Simulation summary

Compound & Symmetry & System & Method & Remark & Vacuum work function [eV] \\
\hline
Zr2CAl MAX phase & P63/mmc & (10-10) surface, 5.7 Å film & DFT-PBE & - & 3.54 \\
tetragonal Al$_{2}$CuCo & P4/mmm, tetragonal & (110) slab, 6.1-Å-thick slab & DFT (r2SCAN) & - & 4.81 \\
tetragonal ordered Ta$_{0.5}$Nb$_{0.5}$Ru & P4/mmm, tetragonal & (110) slab, 6.5-Å-thick slab & DFT-PBE & - & 4.53 \\
monoclinic NbO$_{2}$ (niobium(IV) oxide) & C2/m, monoclinic & (100) slab, 6.2-Å-thick slab & DFT (LDA) & - & 3.11 \\
monoclinic PtTiSe$_{2}$Te$_{2}$ & Cm, monoclinic & 2D form, 3-layer stack & DFT (LDA) & doubtful & 4.92 \\
hexagonal MnBi (manganese bismuthide) & P6$_{3}$/mmc, hexagonal & (10-10) slab, 14.6-Å-thick slab & DFT-PBEsol & - & 4.36 \\
rhombohedral Al$_{2}$AgNi & R-3m, rhombohedral & (11-20) slab, 5.6-Å-thick slab & WC & - & 4.10 \\
orthorhombic WNbS$_{4}$ & Pmma, orthorhombic & 2D form, 1-layer & optB88-vdW & - & 6.16 \\
SnCdSb$_{2}$ & - & film, in (11-20) orientation,, with a thickness of about 7 Å, orientation given in the ordered crystal's own axes & DFT-PBEsol & - & 4.66 \\
CuSnO2 & P4mm & sheet, 1 layer & optB86b-vdW & doubtful & 5.36 \\
orthorhombic ordered FeSe$_{0.5}$Te$_{0.5}$ & Pmmn, orthorhombic & (100) slab, 3.9-Å-thick slab & DFT-PBEsol & - & 4.49 \\
monoclinic PdTiSi$_{2}$ & P2$_{1}$/m, monoclinic & (010) slab, 3.5-Å-thick slab & DFT-PBEsol & - & 4.60 \\
hexagonal Al$_{3}$Ag & P-6m2, hexagonal & (11-20) slab, 4.3-Å-thick slab & DFT-PBEsol & - & 4.42 \\
tetragonal ordered Si$_{1.5}$Ge$_{0.5}$C & I-4m2, tetragonal & (100) slab, 8.2-Å-thick slab & DFT-PBEsol & - & 4.53 \\
orthorhombic Ni$_{3}$Pd$_{2}$PtSi$_{3}$ & Amm2, orthorhombic & (010) slab, 5.2-Å-thick slab & DFT-PBEsol & - & 4.71 \\
monoclinic Pt$_{2}$S$_{2}$SeTe & Cm, monoclinic & (010) slab, 7.5-Å-thick slab & DFT-PBEsol & - & 5.14 \\
CoNiSi2 & Pmn21 & (100) surface, 4.7 Å film & DFT-PBEsol & - & 4.90 \\
Au & - & (111) film, about 12 Å thick, with Pt for the outermost Au & DFT-PBE & - & 5.97 \\
TaMoN2 & P-3m1 & (10-10) surface, 5.0 Å film & DFT-PBE & - & 4.56 \\
L21 InMnNi$_{2}$ & - & (110) slab, 6.3-Å-thick slab & RPBE & - & 4.20 \\
HfSeTe & P3m1 & sheet, 1 layer & PBE+D3(BJ) & - & 4.72 \\
L12 Ir$_{3}$Ta & Pm-3m, cubic & (111) slab, 4.5-Å-thick slab & DFT-PBE & - & 4.87 \\
orthorhombic TiRuO$_{4}$ & Cmmm, orthorhombic & (010) slab, 13.3-Å-thick slab & DFT (r2SCAN) & doubtful & 6.06 \\
ordered Hf$_{0.5}$Ti$_{0.5}$Si & - & film, in (100) orientation,, with a thickness of about 7 Å, orientation given in the ordered crystal's own axes & DFT (LDA) & - & 4.05 \\
rhombohedral AuPt & R-3m, rhombohedral & (10-10) slab, 4.9-Å-thick slab & DFT-PBEsol & - & 5.77 \\
cubic SnLi$_{2}$Pb & Fm-3m, cubic & (110) slab, 7.4-Å-thick slab & hybrid DFT (HSE06) & - & 4.24 \\
Heusler MnCo$_{2}$Si & Fm-3m, cubic & (110) slab, 3.9-Å-thick slab & DFT (LDA) & - & 4.53 \\
MnP-type PtGe & Pnma & (010) surface, 5.6 Å film & DFT-PBEsol & - & 4.78 \\
SbRhS$_{4}$ & - & S-site Bi (BiS) (next to 3 Rh) in a sheet, doped with 12.5% bismuth & r²SCAN+D3(BJ)-ATM & doubtful & 5.46 \\
CsCl-type ZnGd & - & (110) slab, 7.7-Å-thick slab & DFT-PBE & - & 3.39 \\
hexagonal HfSe & P-6m2, hexagonal & (11-20) slab, 5.2-Å-thick slab & DFT-PBEsol & - & 3.70 \\
orthorhombic TiTa$_{2}$C$_{3}$ & Immm, orthorhombic & (001) slab, 18.7-Å-thick slab & DFT-PBEsol & - & 4.11 \\